DFT results

RPBE//rev-vdW-DF2 gives NiF* dissociation to Ni* and F* on the Si-terminated NiSi₂(111) surface (remark: this method puts whole depositions too far uphill) a reaction energy (each species adsorbed separately) of -1.56 eV. r2SCAN+rVV10 predicts that wurtzite-structure Ga₀.₇₅Sc₀.₂₅N with 8.33% of its cation sites occupied by B (stress-free, Ga₃₂Sc₁₂B₄N₄₈ SQS supercell, one configuration) has a mean Born effective charge of N (perpendicular to c) of -2.74 e and a mean Born effective charge of N (along c) of -2.93 e.